DFT results

RPBE ΔSCF on r2SCAN+rVV10 geometries run on bare (0001)-oriented ruthenium surface, surface Ru atom (bonded to 9 Ru, and to O of the adsorbate; 0.1 Å above the adsorbate-free surface's top heavy atom; one of 3 alike) beside intact adsorbed Hf(OtBu)4, coverage 0.63 per nm² (remark: its lab check passed, but had no case like this) finished: core-level Ru 3d5/2 binding energy (from the Fermi level, calibrated to one measured line) = 279.83 eV, core-level Ru 3d5/2 binding-energy shift (relative to the substrate's own line) = -0.17 eV